Simulation summary

1. O-covered Ir(111) (0.25 ML, fcc sites, 2×2), adsorbed atomic H, coverage 0.98 per nm²: r2SCAN on r2SCAN+rVV10 geometries work function Φ of the adsorbate/substrate system 5.77 eV
2. clean Mo(110) surface, Cl atom (bonded to 3 Mo of the surface; one of 2 alike) of reacted SiH2Cl2 (split into SiH2 (on Mo) and 2 × Cl (on Mo)), coverage 0.89 per nm²: PBEsol ΔSCF on r2SCAN+rVV10 geometries (remark: its lab check passed, but had no case like this; other products may be lower) Cl 2p3/2 binding energy (referenced to the Fermi level, calibrated to one measured line) 199.42 eV
3. α-cristobalite SiO2(101) with 2.4 OSiMe3 and 2.4 OH per nm², reaction O-H* + HfCl4 → O-HfCl3* + HCl (first ligand exchange), 1.63 nm² cell: transition-state theory on ωB97M-V//r2SCAN+rVV10 (remark: r2SCAN+rVV10 missed its lab check on barriers; the products lie above the transition state) base-10 logarithm of the per-site rate (s⁻¹, per free site) of barrier crossing from the gas at 1 Torr and 200 °C 4.4, base-10 logarithm of the per-site rate (s⁻¹, per free site) of barrier crossing from the gas at 1 Torr and 300 °C 3.7, base-10 logarithm of the per-site rate (s⁻¹, per free site) of barrier crossing from the gas at 1 Torr and 400 °C 3.2, lg(k/s⁻¹), adsorbed state → TS, at 100 °C 3.9, lg(k/s⁻¹), adsorbed state → TS, at 200 °C 5.8, lg(k/s⁻¹), adsorbed state → TS, at 300 °C 7.0
4. V2GaC MAX phase: GGA-PBEsol (remark: not checked against measurements) S_F, summed over both spins 26.1 Å⁻², average carrier speed at the Fermi level 3.78 ×10⁵ m/s, Fermi-level DOS per atom 0.575 states/(eV atom)
5. clean Ru(0001) surface, reaction Ru(tmm)(CO)3 → Ru(tmm)(CO)2* + CO* (Ru(tmm)(CO)3 = tricarbonyl(trimethylenemethane)ruthenium) at a full inhibitor layer of bis(dimethylamino)dimethylsilane (bound by SiMe2(NMe2)2 → SiC6H17N2* + ½ H2; 1.9 per nm²), 1.57 nm² cell, gas at 10 Pa: transition-state theory on optB88-vdW//r2SCAN+rVV10 (remark: not checked against measurements; from a constrained structure, not a true saddle; the inhibitors move aside, over an unknown barrier; the top may be a constrained point on the way into the layer; with estimated vibrations) log10 of the net rate per site in s⁻¹ at 150 °C, ignoring competing reactions -12.4, log10 of the net rate per site in s⁻¹ at 250 °C, ignoring competing reactions -10.4, log10 of the net rate per site in s⁻¹ at 350 °C, ignoring competing reactions -8.9
6. beta-Si3N4 (P6_3/m, No. 176), C substituting for Si neighboring Ge substituting for Si, charge +1, C1 symmetry: RPBE at r2SCAN's lattice average distance between the defect C atom and 3 neighboring N atoms 1.395 Å
7. gaseous NiOF, name: fluorooxonickel: ωB97M-V without VV10//ωB97X-D3(BJ) (remark: not checked against measurements) average static electronic dipole polarizability 4.32 Å^3
8. hexagonal Zr4Al3 (P6/mmm, No. 191), 0.2 at.% excess Al: RPBE + transition-state theory with r2SCAN vibrations (remark: the same calculation in r2SCAN missed its lab check on diffusion in compounds; leaves out a mechanism that could be faster; a lower path may exist) E_a(Al, ∥ c, 300 °C) for net transport, non-tracer 4.15 eV, log₁₀(D_c / cm² s⁻¹) for net Al transport at 100 °C (non-tracer) -56.4, log₁₀(D_c / cm² s⁻¹) for net Al transport at 300 °C (non-tracer) -36.8, log₁₀(D_c / cm² s⁻¹) for net Al transport at 400 °C (non-tracer) -31.4
9. orthorhombic ScRhGe (Pnma, No. 62), r2SCAN structure, axes b < a < c: LAK ballistic conductance per unit area across the (111) plane 0.291 ×10¹⁵ S/m²
10. Er_Al at the 180° (10-10) domain wall in wurtzite AlN, the zigzag inversion boundary IDB*, charge 0, one defect per 93 Å² of wall, wall moving held flat: r2SCAN on r2SCAN+rVV10 geometries (remark: not checked against measurements) migration barrier for the domain-wall step through the defect, easier direction 3.262 eV, domain-wall step barrier through the defect, harder direction 3.374 eV, overall activation energy for the domain wall to cross the defect, easier direction 3.349 eV, E_a for domain-wall motion past the defect (overall, hard direction) 3.380 eV, energy barrier for moving the defect-free domain wall over the same wall area 3.110 eV
11. substitutional Ru on Ni sites at the (110) twin boundary of MnP-type NiSi, one solute atom per 0.68 nm²: RPBE (remark: not checked against measurements) impurity segregation energy at the most favourable site with respect to a substitutional lattice site in bulk NiSi (negative = exothermic) -0.10 eV
12. HF adsorbed on Cl-terminated Si(111), with one Cl on each top Si atom, coverage 0.87 per nm², intact: HSE06-D3//r2SCAN+rVV10 (remark: not checked against measurements) E_ad (negative values indicate attraction to the surface) -0.13 eV
13. Σ31 (7-32)[11-2] symmetric tilt grain boundary in CsCl-type RuAl: r2SCAN + Landauer transport (remark: this method missed its lab check on pure metals' clean boundaries; may not be converged) ASR (area-specific resistance) 0.808 fΩ m², mean electron reflection probability 52.1 %, area-normalized Landauer conductance 0.6442 ×10¹⁵ S/m²
14. one H2 molecule on free-standing monolayer 1H-MoS2 with one S vacancy in the upper face, dissociated and chemisorbed: r2SCAN+rVV10 (remark: one such state, which may not be the lowest) height of its centre of mass above the sheet's mid-plane 1.11 Å, lateral distance of the center of mass from the defect center 0.18 Å, Bader charge of the molecule's atoms together -0.57 e, smallest separation between hydrogen in the molecule and molybdenum in the sheet 1.76 Å, H-H distance between the molecule's formerly bonded atoms 1.665 Å, maximum atomic displacement in the sheet 0.15 Å
15. clean Cu(111) surface, reaction MoOF4 → MoOF3* + F*, 0.88 nm² cell: optB88-vdW//r2SCAN+rVV10 (remark: r2SCAN+rVV10 missed its lab check on barriers; the saddle may be that of another motion) activation barrier from the adsorbed state 0.79 eV, ΔE‡ relative to the separated reactants 0.05 eV
16. LiNbO3-type LiTaO3, N interstitial: G0W0 from r2SCAN + r2SCAN relaxation energies (remark: a lower state may be missing; the host's gap is unsure; not converged with the cell's size; not checked against measurements) E(3+/2+) - E_VBM 2.16 eV, E(0/-) - E_VBM 3.43 eV
17. amorphous Si4O5N2 network, one H2O molecule, at one cell's bottleneck, in a ring of 8 Si, 3 N and 5 O atoms, centred 2.07 Å from the nearest atom of the undisturbed glass, closest contact H to O 1.73 Å: transition-state theory on r2SCAN+rVV10 (remark: not checked against measurements; a learned potential made the glass; may hold only below about 10^2 Pa; for the intact gas, which may also react with the glass; a lower path may be missing; uncertain by an order of magnitude or more; a real film may be far more permeable) common logarithm of that cell's permeation coefficient in mol/(m s Pa) for a dilute gas at 25 °C -33.3
18. fcc Rh, V_Rh-mediated Ge_Rh diffusion, path: the lowest for long-range travel: GGA-PBEsol (remark: this method missed its lab check) migration volume (positive if pressure raises the barrier) 2.3 Å^3, lowest slope of migration energy vs. tensile biaxial strain in the (111) plane among hop orientations -87 meV/%, maximum ∂E_m/∂ε_biax over orientations, (111) plane, tensile strain positive -18 meV/%, lower limit over orientations of the slope of hopping barrier versus tensile strain, uniaxial loading along [100] -103 meV/%, upper limit over orientations of the slope of hopping barrier versus tensile strain, uniaxial loading along [100] 27 meV/%
19. Be on Sn's site in free-standing monolayer 1T-SnS2: HSE (remark: a lower bound, as the guest's own compounds aren't counted; not checked against measurements) E^f[D^0] at the Sn-rich limit, with hcp Be as the Be reservoir 0.94 eV, E^f[D^0] at the S-rich limit, with hcp Be as the Be reservoir -0.42 eV
20. interstitial H near the interface of nitrided SiO2 on 4H-SiC(11-20), 5.3 Å into the 4H-SiC from interface 2, bonded to 1 C + 1 Si at charge +1, bonded to 4 Si at charge -1, Fermi level at the VBM of 4H-SiC, against H2 molecules: HISS (remark: one site in one model; its depth differs with its charge; not checked against measurements) formation energy, charge state -1 4.67 eV
21. argon–niobium neutral-atom pair in isolation, lowest electronic state found, spin-unrestricted: scalar-relativistic PBE0 (remark: unlike r2SCAN's) number of unpaired electrons (n_α − n_β) at r = 0.5 Å 1, number of unpaired electrons (n_α − n_β) at r = 1.4 Å 3, number of unpaired electrons (n_α − n_β) at r = 1.5 Å 3
22. bare Co(0001), ordered monolayer of the thiol C2H6S (R-SH → RS* + ½ H2, R = ethyl), 3.81 molecules per nm², 1 per cell: BEEF-vdW on rev-vdW-DF2 geometries (remark: this kind of calculation missed its lab check; such changes were mostly too negative) coating-induced work function change -1.68 eV
23. first transition state encountered when aqueous F⁻ breaks the Ge-Si bond of GeH(SiH3)F-SiH3 (a cluster representing SiGe), 3 further explicit waters, etchant at 1 mol/L, associative path; at this point: Ge-F forms: B3LYP-D4/C-PCM Ge–Si distance to the leaving group 2.394 Å, magnitude of the imaginary vibrational frequency 52 cm^-1, incipient Ge–F bond length 3.215 Å, angle between the forming bond and the leaving-group bond 64 degrees
24. H2O2-induced oxidation in water of the Ge–Si linkage in a GeH2(SiH3)–SiH3 cluster representing SiGe, 3 further explicit waters, etchant at 1 mol/L, multistep oxidation: ωB97M-V/SMD//B3LYP-D4 (remark: this method missed its lab check) E_el(reactant complex) − E_el(separated reactants) -20.1 kJ/mol, TS1 electronic energy relative to infinitely separated reactants (Si-O bond forming, 2 H transfers) 51.7 kJ/mol, electronic energy of the intermediate relative to the separated reactants (with the bond whole) 50.4 kJ/mol, electronic energy of the second transition state relative to the separated reactants (Ge-O forms, Ge-Si breaks, O-O breaks and 2 H transfers) 80.0 kJ/mol, electronic energy of the product complex relative to the isolated reactants -450.9 kJ/mol
25. amorphous In-Ga-Zn oxide (In:Ga:Zn = 1:3:6), Zn atom (neighbours O at 1.89, 1.90 and 1.98 Å; nearest metal Ga at 2.71 Å; 2.4 Å from the defect) at an O vacancy (charge +2; the missing O was bonded to 1 Ga and 3 Zn; nearest metals Zn at 1.9 Å, Zn at 2.4 Å, Ga at 2.8 Å, Zn at 3.0 Å and Zn at 3.1 Å): r2SCAN ΔSCF (remark: not checked against measurements; a learned potential made the glass; without the cell's charged background, about 0.2 eV higher per unit of positive charge) zinc 2p core-level binding energy minus its mean value in the film without defects 0.49 eV
26. amorphous GaZnO_x (Ga/Zn = 1/5), Zn atom (bonded to 4 O; 2.80 Å from the defect) at an O vacancy holding two H (charge +2; as one H on metal and a hydroxyl; the missing O was bonded to 2 Ga and 1 Zn; nearest metals Ga at 1.4 Å, Zn at 1.9 Å, Ga at 2.3 Å, Zn at 3.6 Å and Zn at 3.6 Å): r²SCAN (remark: not checked against measurements; a learned potential made the glass; includes a lasting rearrangement of the glass; without the cell's charged background, about 0.2 eV higher per unit of positive charge; with the core hole its sign may differ) initial-state Zn 1s core-level shift (CLS) from the mean Zn binding energy in the defect-free film -0.33 eV, initial-state zinc 1s core-electron binding energy minus that of the same atom without the defect -0.36 eV
27. reaction of gaseous W(CO)6 with 2/3 Si3H8(g) to give solid WSi2, 6 CO(g) and 8/3 H2(g): optB88-vdW//rev-vdW-DF2 (remark: this method missed its lab check, putting depositions too far uphill) E_elec(products) − E_elec(reactants) 3.90 eV, free energy of reaction, ΔG_r, at 200 °C and a partial pressure of 1 bar for each gas -0.79 eV, free energy of reaction, ΔG_r, at 300 °C and a partial pressure of 1 bar for each gas -1.68 eV, free energy of reaction, ΔG_r, at 400 °C and a partial pressure of 1 bar for each gas -2.55 eV
28. S-decorated Si dangling bond with one back bond each to Ge, O and Si near the interface of the HfO2/SiO2 stack with Si0.75Ge0.25(001) coherently strained to Si, 0.6 Å into the Si0.75Ge0.25 from interface 1, the upper (001) face of Si0.75Ge0.25 against SiO2: HISS (remark: one site in one model; a lower structure may be missing; the passivant also bonds to other atoms; the defect moves or rebonds away from this site; the same calculation in HSE06 missed its lab check) thermodynamic charge-state transition energy (+1/-1) from the valence band top of Si0.75Ge0.25 0.44 eV
29. aqueous species Mo(OH)2(H2O)4⁺, octahedral, quartet: ωB97M-V/SMD//B3LYP-D4 with no outer waters Mo IAO atomic charge 1.47 e, mean IAO partial charge on the H₂O ligands 0.17 e, mean partial charge per coordinated hydroxide in the intrinsic atomic orbital basis -0.58 e, charge of the most positive hydrogen atom in the intrinsic atomic orbital basis 0.442 e, Mo spin population 2.80
30. beryllium–osmium neutral-atom pair in isolation, lowest electronic state found, spin-unrestricted: scalar-relativistic r2SCAN number of unpaired electrons (n_α − n_β) at r = 1 Å 2, number of unpaired electrons (n_α − n_β) at r = 1.1 Å 2, number of unpaired electrons (n_α − n_β) at r = 1.2 Å 2, number of unpaired electrons (n_α − n_β) at r = 1.3 Å 2
31. O vacancy near the amorphous Al2O3/amorphous InGaZn4O7 interface, 2.2 Å into the amorphous InGaZn4O7 from interface 1, total charge +2, reaction: H in the O vacancy + H on a nearby anion → the vacancy + H2: r²SCAN (remark: one path at one site in one model; not checked against measurements) E_TS − E_FS 0.25 eV
32. clean W(110) surface, Cl atom (in BCl; bonded to B) of reacted BCl3 (split into BCl (on W) and 2 × Cl (on W)), coverage 0.88 per nm²: r2SCAN+rVV10 (remark: other products may be lower) length of the Cl–B bond 1.78 Å, vertical offset Δz from the highest non-H atom of the pre-adsorption surface 3.2 Å